Mo single atom on a free-standing 1H-WS₂ monolayer with a single O-for-S substitution in the top S layer; HSE06+rVV10 on r²SCAN+rVV10 geometries (remark: not checked against measurements; assumes that the spin changes freely; a lower state that displaces an atom of the sheet isn't counted); penetration barrier through the sheet from the most stable site 3.61 eV
h-boron nitride (P6₃/mmc), Zr_B, atoms exchanged with reservoirs of the pure elements; HSE06 (remark: a hybrid suits this metal reservoir poorly; not checked against measurements); ΔH_f (E_F = E_VBM + E_g/2) 3.77 eV; stable charge state q at midgap E_F 1 e; formation energy at the VBM for charge state +1 1.01 eV; formation energy at the VBM for charge state 0 4.70 eV; formation energy at the VBM for charge state -1 9.26 eV
methyl-functionalized amorphous SiO₂ (model of SiOCH) with 2.8 Si-CH₃/nm² and 1.4 OH/nm², reaction AlH3(NMe3) → AlH3* + NMe3 (AlH3(NMe3) = trihydrido(trimethylamine)aluminium), supercell area of 1.45 nm²; r²SCAN+rVV10 (remark: one patch of a glass that a learned potential made; the saddle may be that of another motion; the slab may have a lower form); q_B(reacting O, TS) from Bader charge analysis -1.73 e; q_B(reacting Al, TS) from Bader charge analysis 2.34 e; q_B(reacting N, TS) from Bader charge analysis -1.05 e
an isolated pair of neutral O and Ne atoms, lowest electronic state found, relative to the separate atoms; scalar-relativistic CCSD(T) (remark: not checked against measurements); interatomic potential energy U(r) at r = 0.07 Å 10410.2 eV; interatomic potential energy U(r) at r = 0.1 Å 6187.5 eV; interatomic potential energy U(r) at r = 0.125 Å 4336.1 eV; interatomic potential energy U(r) at r = 0.15 Å 3187.3 eV; interatomic potential energy U(r) at r = 0.2 Å 1919.7 eV; interatomic potential energy U(r) at r = 0.25 Å 1262.9 eV
Al(N(CH3)2)(acac) adsorbed on Al/Rh-terminated RhAl(110), acac: acetylacetonate; r²SCAN+rVV10//rev-vdW-DF2 (remark: the same calculation in rev-vdW-DF2 missed its lab check); formation energy referenced to solid Al and gas-phase CH₄, H₂O, NH₃ and H₂ 3.41 eV
hydroxylated (0001) surface of α-Al₂O₃ with a bridging OH density of 15.3 nm⁻², C atom (bonded to H, O and 2 C; C-O 1.41 Å, C-C 1.52 Å) of intact adsorbed Ti(OiPr)4, θ = 0.73 nm⁻²; PBEsol ΔSCF on r²SCAN+rVV10 geometries (remark: not checked against measurements); core-level C 1s binding-energy shift (relative to C bonded to H, O and 2 C in gaseous Ti(OiPr)4) -0.15 eV
a 3-atom Ni cluster on Si(111), with one CH3 on each top Si atom, unreacted with the surface; rev-vdW-DF2 (remark: the same calculation in r2SCAN+rVV10 missed its lab check; an atom lies within the surface; may include a change of the surface itself; the flat form isn't level); energy of the heaped or upright form less the flat-lying form 1.50 eV
aluminium nitride, Cᵢ, net magnetization 2 μB (q = 0), 1 μB (q = -1), metastable geometry for q = 0; HISS (remark: the spin is unsure); ΔQ (0/-1) 1.90 amu^½ Å; largest atomic displacement between the 0 and -1 charge states 0.28 Å
decomposition of SiH₃Cl* into SiH₃* and Cl* over Ni/Si-terminated NiSi(010) (lattice constants ordered b < a < c); rev-vdW-DF2 (remark: not checked against measurements; a pose with a barely broken bond is lower); ΔE of reaction with adsorbates at infinite separation -0.50 eV
gas-phase ion-pair formation e⁻ + B(vinyl)Cl2 → BCl2⁺ + C2H3⁻ + e⁻; B2GP-PLYP-D3(BJ)//ωB97X-D3(BJ) (remark: not checked against measurements); thermochemical threshold at 0 K 11.67 eV
In-Ga-Zn oxide (amorphous, 1:4:1 metal atomic ratio), Ga atom (bonded to 5 O; to 4 O without the defect; 3.91 Å from the defect) at an O vacancy (charge 0; the missing O was bonded to 3 Ga; nearest metals Ga at 1.4 Å, Ga at 1.6 Å, Ga at 2.1 Å, Ga at 2.8 Å and Ga at 3.4 Å); r2SCAN (remark: not checked against measurements; a learned potential made the glass; with the core hole its sign may differ); Ga 1s binding energy shift in the initial-state approximation, relative to the Ga mean in the pristine film 0.11 eV; ΔE_B(Ga 1s, initial state) with respect to the same site in the defect-free cell 0.21 eV
hydroxylated monoclinic HfO2(-111), with 2.3 terminal OH and 2.3 bridging OH per nm², reaction O-H* + O-HfI3* → (O)2HfI2* + HI (later ligand exchange; following O-H* + HfI4 → O-HfI3* + HI; the grafted Hf is bonded to two O and one OH of the surface), 1.31 nm² cell; r²SCAN+rVV10; d(H–I) at the TS (bond formed) 1.68 Å; d(O–H) at the TS (bond cleaved) 1.85 Å; transition-state interatomic distance of the Hf–I bond broken in the reaction, smaller of two values 3.21 Å; R(Hf-I) in the transition-state geometry, longer of the two bonds broken 3.55 Å; lower bound on the imaginary vibrational wavenumber of the transition state 257 cm⁻¹
adsorbed Si(CH₃)₂ on Ru(0001); r²SCAN+rVV10//rev-vdW-DF2 (remark: the same calculation in rev-vdW-DF2 missed its lab check); formation energy referenced to gas-phase CH₄, SiH₄ and H₂ -1.20 eV
an O vacancy in amorphous In-Ga oxide (In:Ga = 1:5), mean over 10 sites with 1 In + 2 Ga around the O site; HSE06 (remark: a learned potential made the glass; not checked against measurements; the RPA puts such levels lower in energy); energy of the conduction band minimum relative to the (+2/0) transition level, after any downhill hop at each charge 0.00 eV
La substituting for Hf at the 180° domain wall on (010) in ferroelectric orthorhombic (Pca2_1) HfO₂, with the tetragonal pattern reversed and the polar layers in register, which is locally Pbca, charge -1, defect at (0, 0, 0) of the non-polar parent's cell, one defect per 53 Å² of wall, wall moving with oxygen staying in its cation tetrahedron; r²SCAN on r²SCAN+rVV10 geometries (remark: not checked against measurements; uncorrected for its images' field, which can attract the wall); ΔE‡ of the domain-wall step through the defect, easier direction 1.918 eV; migration barrier for the domain-wall step through the defect, harder direction 2.003 eV; overall energy barrier for the domain wall to pass the defect, easier direction 2.261 eV; overall energy barrier for the domain wall to pass the defect, harder direction 2.334 eV
2H-MoTe₂ (P63/mmc) with 12.5% of the Mo atoms replaced by Nb (1.6×10²¹ cm⁻³), layered crystal in bulk form, neutral dopant superlattice, r2SCAN+rVV10 cell parameters of the undoped host, SOC excluded; TASK on r²SCAN+rVV10 geometries (remark: not checked against measurements; the band is ill-defined at some k-points; the mass is rough, as the band is strongly mixed); carrier group velocity at the Fermi surface divided by that of the pristine host band, corrected for the array's zone folding 0.92